clean Cu(100) single-crystal surface, ordered monolayer of the thiol C8H18S (R-SH → RS* + ½ H2, R = octyl), 3.94 molecules per nm², 1 per cell by BEEF-vdW on rev-vdW-DF2 geometries (remark: not checked against measurements) → bare-surface work function Φ0 4.73 eV